## HfO$_2$ (hafnium oxide) (space group P3$_1$21, #152)
PBEsol results
remark: doubtful
reciprocal of the direction-averaged inverse hole effective mass: 1.980 m_e

## HfSSe, atomically thin sheet
r2SCAN+rVV10 results
remark: doubtful
electron affinity χ: 5.60 eV

## intermetallic LaRhAuGa$_2$ (space group P4/nmm, #129)
r2SCAN results
cell volume per atom: 19.9 Å^3/atom

## intermetallic Nb$_2$PtNi (space group P2$_1$/m, #11), on the lattice of Hf2PtNi
mBEEF results
density of states N(E) averaged over approximately E$_F$ ± 0.2 eV: 1.074 states/eV per atom

## La$_4$Ni$_3$PdO$_{10}$ (lanthanum nickel palladium oxide) (space group P$\bar{1}$, #2)
PBEsol results
density of states N(E) averaged over approximately E$_F$ ± 0.4 eV: 0.232 states/eV per atom
spin polarization near the Fermi level: -37.24 %
maximum spin magnetic moment on a single atom: 1.113 μB

## In$_2$AlP$_3$ (indium aluminum phosphide) (space group Cmcm, #63)
PBEsol results
cell volume per atom: 19.0 Å^3/atom

## Al$_4$N$_3$P (space group Cm, #8)
LAK results
median ħω of optical transitions: 7.718 eV

## CdCr$_2$VO$_6$ (cadmium chromium vanadium oxide) (space group R3, #146)
WC results
net spin moment: 0.70 μB/atom

## intermetallic Au$_2$AgSn (space group R3m, #160)
HSE06 results
calculated energy gap: 0.00 eV

## SO$_3$ (space group P2$_1$/c, #14), +1% biaxial strain in the (001) plane
r2SCAN+D3(BJ) results
calculated energy gap: 6.10 eV

## Fe5Al3 (space group Cmmm), -0.75% uniaxial strain along [001]
WC results
net spin moment: 0.41 μB/atom

## VPbO$_2$ (vanadium lead oxide) (space group R$\bar{3}$m, #166), spins tetrahedral
LDA results
remark: doubtful
energy relative to the ferromagnetically initialized solution: 62.61 meV per V atom

## TiNiFe2Ir2Al2 (space group P-4m2)
PBEsol results
remark: not the ground state
density of states N(E) averaged over approximately E$_F$ ± 0.2 eV: 0.889 states/eV per atom
spin polarization near the Fermi level: -42.63 %
maximum spin magnetic moment on a single atom: 1.214 μB
MAE per atom (> 0 for easy axis): -0.115 meV/atom
MAE per unit volume (positive for easy-axis anisotropy): -1.458 MJ/m³
local orbital moment on the most magnetic species: 0.030 μB

## Sn$_8$GeSi$_7$ (space group P$\bar{4}$, #81)
HSE06 results
calculated energy gap: 0.68 eV

## CsPO$_2$ (space group P3$_1$21, #152)
PBEsol results
reciprocal of the direction-averaged inverse hole effective mass: 1.194 m_e
Voigt–Reuss–Hill shear modulus: 8.85 GPa
Hill Young's modulus E$_H$: 22.01 GPa
single-crystal elastic constant C11: 27.11 GPa
single-crystal elastic constant C12: 9.87 GPa

## In$_3$Al$_2$P$_4$Sb (space group R3m, #160)
HSE06 results
calculated energy gap: 1.07 eV

## epsilon-NbN (space group P6$_3$/mmc, #194), at 1.5 GPa, started as P63/mmc
r2SCAN results
lattice parameter along the a axis: 2.976 Å
c-axis length: 11.23 Å
ρ$_{calc}$: 8.244 g/cm³
mean distance to the closest neighbouring atom: 2.210 Å
smallest separation between any niobium atom and another atom: 2.201 Å
experiment: NbN (hexagonal) at ambient pressure: density 8.43 g/cm³; NbN (ε (NbN I), hexagonal, P63/mmc) at ambient pressure: a = 2.952, c = 11.25 Å (X-ray powder diffraction)

## cubic perovskite BaZrO$_3$, -1% biaxial strain in the (110) plane
GLLB-SC results
remark: doubtful
reciprocal of the direction-averaged inverse hole effective mass: 1.540 m_e

## Pb3CdSSe3 (space group Imm2), +1% uniaxial strain along [100]
rVV10 results
remark: doubtful
electron effective mass m*: 0.23 m_e

## Ba$_2$Ag$_4$InSi$_3$ (barium silver indium silicide) (space group P$\bar{4}$m2, #115)
LAK results
cell volume per atom: 24.5 Å^3/atom

## C$_{10}$H$_{16}$N$_2$O$_3$S$_4$ (space group C2/c, #15)
PBEsol+D3 results
remark: doubtful: it includes the strain energy of another functional's geometry
enthalpy of formation: -0.23 eV/atom

## intermetallic Pd$_2$AuAgSn$_4$ (space group P$\bar{3}$m1, #164), +1% uniaxial strain along [0001]
HSE12 results
remark: doubtful
elastic strain energy: 0.773 meV/atom

## Cs2La2TeSe3 (space group P3m1)
HSE06 results
electron effective mass m*: 0.54 m_e

## Sc$_2$Al$_2$GaN$_5$ (scandium aluminum gallium nitride) (space group R$\bar{3}$m, #166)
PET-OMat-S (machine-learned potential) results
remark: without LO-TO splitting
highest-frequency Γ mode without LO–TO splitting: 738 cm⁻¹

## Y$_2$ScInN$_4$ (yttrium scandium indium nitride) (space group Fmmm, #69)
PET-OMat-S (machine-learned potential) results
bulk modulus: 163 GPa

## AgBC4N4 (space group P-43m)
MACE-MPA-0 (machine-learned potential) results
cell volume per atom: 18.5 Å^3/atom

## ZrTe5 (space group Cmcm), -1.5% uniaxial strain along [001]
PET-MAD-S 1.6+D3(BJ) (machine-learned potential) results
cell volume per atom: 33.0 Å^3/atom

## YPdGa (space group P-62m), -1.6% biaxial strain in the (0001) plane
PBEsol results
remark: doubtful
density of states N(E) averaged over approximately E$_F$ ± 0.2 eV: 0.677 states/eV per atom

## L12 Ni$_3$Sn
r2SCAN results
density of states N(E) averaged over approximately E$_F$ ± 0.2 eV: 0.674 states/eV per atom
mean magnitude of the group velocity on the Fermi surface: 1.518 10⁵ m/s
Voigt–Reuss–Hill shear modulus: 86.82 GPa
Hill Young's modulus E$_H$: 225.3 GPa
single-crystal elastic constant C11: 268.1 GPa
single-crystal elastic constant C12: 144.3 GPa

## Ti$_7$NbS$_8$ (titanium niobium sulfide) (space group P$\bar{6}$m2, #187)
rev-vdW-DF2 results
density of states N(E) averaged over approximately E$_F$ ± 0.4 eV: 0.414 states/eV per atom

## SrCa$_4$Bi$_2$O$_2$ (strontium calcium bismuth oxide) (space group Pmm2, #25)
PBEsol results
cell volume per atom: 24.6 Å^3/atom

## intermetallic Hf$_2$TaRu (space group P4/mmm, #123)
MACE-MPA-0 (machine-learned potential) results
Voigt–Reuss–Hill shear modulus: 54.02 GPa
Hill Young's modulus E$_H$: 146.8 GPa
single-crystal elastic constant C11: 254.2 GPa
single-crystal elastic constant C12: 129.9 GPa
single-crystal elastic constant C13: 136.2 GPa
single-crystal elastic constant C33: 241.6 GPa